A two-dimensional crystal of Sn$_{3}$Ge$_{2}$S$_{5}$Se$_{5}$ (Cm) (2 layers) was studied in r2SCAN+D3(BJ) (remark: doubtful), where its electron affinity χ equals 5.42 eV.
Within HSE06+D3, a two-dimensional crystal of Mo$_{2}$SSe$_{3}$ (Pmc2$_{1}$) (2 layers) is found to have a cleavage energy of 0.37 J/m^2.
Within LDA, Ta substituting for Ga in GaS (R-3m) (1 in 14) is found to have a computed electronic gap between occupied and empty levels of 0.242 eV.
Within HSE06, a (100)-oriented surface of Zr$_{4}$IrGa (I422) (16.5 Å film) is found to have a N(E) within ~0.2 eV of E$_{F}$ of 0.710 states/eV per atom.